Calculated properties

[r2SCAN] SrPdGa (P63/mmc): wavelength of the dip in R(λ) = 400 nm, reflectance at the dip = 34 %
[r2SCAN] Ti2RhAu (P4/mmm): wavelength of the dip in R(λ) = 390 nm, reflectance at the dip = 49 %
[r2SCAN] Ba1 Si4 Sr1 (C2221, no. 20): wavelength of the dip in R(λ) = 700 nm, reflectance at the dip = 48 %
[r2SCAN] Au7 Cs4 Sn2 (R-3m, no. 166): wavelength of the dip in R(λ) = 620 nm, reflectance at the dip = 29 %
[r2SCAN] Al2 Cu5 Sc1 (P4/mmm, no. 123): wavelength of the dip in R(λ) = 480 nm, reflectance at the dip = 46 %
[r2SCAN] Ba1 In3 Pt1 (I4mm, no. 107): wavelength of the dip in R(λ) = 440 nm, reflectance at the dip = 43 %
[r2SCAN] CaCu2GaAl (Imm2): wavelength of the dip in R(λ) = 450 nm, reflectance at the dip = 43 %
[r2SCAN] Cu2 Ga3 In1 (P-4m2, no. 115): wavelength of the dip in R(λ) = 690 nm, reflectance at the dip = 57 %
[r2SCAN] Ag1 C1 Sc2 Y1 (P4/mmm, no. 123): wavelength of the dip in R(λ) = 660 nm, reflectance at the dip = 42 %
[r2SCAN] Al3 Pt1 Y1 (Pnma, no. 62): wavelength of the dip in R(λ) = 480 nm, reflectance at the dip = 45 %
[r2SCAN] Cu2 Ge1 P1 Sr1 (I4mm, no. 107): wavelength of the dip in R(λ) = 530 nm, reflectance at the dip = 39 %
[r2SCAN] Al1 Pt9 Ta2 (P4/mmm, no. 123): wavelength of the dip in R(λ) = 700 nm, reflectance at the dip = 51 %
[r2SCAN] C1 P1 Ti1 V1 (P-3m1, no. 164): wavelength of the dip in R(λ) = 430 nm, reflectance at the dip = 42 %
[r2SCAN] Mo6 V5 Zr1 (Immm, no. 71): wavelength of the dip in R(λ) = 440 nm, reflectance at the dip = 56 %
[r2SCAN] YSc5Cu6 (Immm): wavelength of the dip in R(λ) = 450 nm, reflectance at the dip = 29 %
[r2SCAN+rVV10] Sr6Au2Ga (Fmmm): wavelength of the dip in R(λ) = 690 nm, reflectance at the dip = 61 %
[r2SCAN] C2 La4 N5 (C2/m, no. 12): wavelength of the dip in R(λ) = 530 nm, reflectance at the dip = 22 %
[r2SCAN] ScPtSi3 (Cmmm): wavelength of the dip in R(λ) = 540 nm, reflectance at the dip = 47 %
[r2SCAN] Ir2 La3 Mg1 (Ibam, no. 72): wavelength of the dip in R(λ) = 510 nm, reflectance at the dip = 37 %
[r2SCAN] Ag1 Al6 Ti1 (P-6m2, no. 187): wavelength of the dip in R(λ) = 460 nm, reflectance at the dip = 63 %
[r2SCAN+rVV10] As2 Ge1 La4 (I-42d, no. 122): wavelength of the dip in R(λ) = 600 nm, reflectance at the dip = 31 %
[r2SCAN+rVV10] Bi5 Ca1 La4 (Immm, no. 71): wavelength of the dip in R(λ) = 560 nm, reflectance at the dip = 31 %
[r2SCAN] C1 P3 Se4 Y8 (R-3m, no. 166): wavelength of the dip in R(λ) = 720 nm, reflectance at the dip = 13 %
[r2SCAN] N3 Nb1 Sc2 (Pnma, no. 62): wavelength of the dip in R(λ) = 460 nm, reflectance at the dip = 12 %